Simulation summary

According to r2SCAN, Cu4Au3Ga (space group Immm, orthorhombic) has an absorption cross section per unit volume of a small sphere in water from 400 to 700 nm of 23 μm²/μm³ and an absorption cross section per unit volume of a small sphere in water from 700 to 1350 nm of 1.7 μm²/μm³. At the r2SCAN level, LaPtAg (space group Pmma, orthorhombic) shows an absorption cross section per unit volume of a small sphere in water from 400 to 700 nm of 18 μm²/μm³ and an absorption cross section per unit volume of a small sphere in water from 700 to 1350 nm of 7.5 μm²/μm³. According to r2SCAN, Sc4Ag3Sn (space group P4/mmm, tetragonal) has an absorption cross section per unit volume of a small sphere in water from 400 to 700 nm of 21 μm²/μm³ and an absorption cross section per unit volume of a small sphere in water from 700 to 1350 nm of 8.3 μm²/μm³. At the r2SCAN level, Zr2CuAl4 (space group Cmcm, orthorhombic) shows an absorption cross section per unit volume of a small sphere in water from 400 to 700 nm of 12 μm²/μm³ and an absorption cross section per unit volume of a small sphere in water from 700 to 1350 nm of 5.1 μm²/μm³. At the r2SCAN level, Mg5HfIr6 (space group Cmmm, orthorhombic) shows an absorption cross section per unit volume of a small sphere in water from 400 to 700 nm of 20 μm²/μm³ and an absorption cross section per unit volume of a small sphere in water from 700 to 1350 nm of 7.2 μm²/μm³. At the r2SCAN level, Cu5GaGe (space group Cmcm) shows an absorption cross section per unit volume of a small sphere in water from 400 to 700 nm of 19 μm²/μm³ and an absorption cross section per unit volume of a small sphere in water from 700 to 1350 nm of 4.0 μm²/μm³. At the r2SCAN level, Mg8Pt2Cu (space group Immm) shows an absorption cross section per unit volume of a small sphere in water from 400 to 700 nm of 19 μm²/μm³ and an absorption cross section per unit volume of a small sphere in water from 700 to 1350 nm of 3.1 μm²/μm³. At the r2SCAN level, MgRhAs (space group P-62m, hexagonal) shows an absorption cross section per unit volume of a small sphere in water from 400 to 700 nm of 18 μm²/μm³ and an absorption cross section per unit volume of a small sphere in water from 700 to 1350 nm of 4.6 μm²/μm³. At the r2SCAN level, SrAu3Ga3 (space group Pmmn) shows an absorption cross section per unit volume of a small sphere in water from 400 to 700 nm of 19 μm²/μm³ and an absorption cross section per unit volume of a small sphere in water from 700 to 1350 nm of 3.5 μm²/μm³. According to r2SCAN, ZnAl3 (space group Cmmm) has an absorption cross section per unit volume of a small sphere in water from 400 to 700 nm of 3.4 μm²/μm³ and an absorption cross section per unit volume of a small sphere in water from 700 to 1350 nm of 1.0 μm²/μm³. According to r²SCAN+rVV10, Cu2Sb2Se5 (space group C2/m) has an absorption cross section per unit volume of a small sphere in water from 400 to 700 nm of 11 μm²/μm³ and an absorption cross section per unit volume of a small sphere in water from 700 to 1350 nm of 6.9 μm²/μm³. At the r2SCAN level, HfMn2 (space group P63/mmc, hexagonal) shows an absorption cross section per unit volume of a small sphere in water from 400 to 700 nm of 13 μm²/μm³ and an absorption cross section per unit volume of a small sphere in water from 700 to 1350 nm of 3.7 μm²/μm³.